Computed values

| Compound | Symmetry | Functional | V_zz(Cu) [×10²¹ V/m²] | η_Q(Cu) | Magnitude of e²qQ/h at the Cu site [MHz] | Highest nuclear quadrupole resonance frequency of copper [MHz] | V_zz(In) [×10²¹ V/m²] | η_Q(In) |
|---|---|---|---|---|---|---|---|---|
| copper indium hafnium telluride CuInHfTe3 | P21/m, #11 | r²SCAN+rVV10 | 1.82 | 0.09 | 9.68 | 4.85 | 3.84 | 0.04 |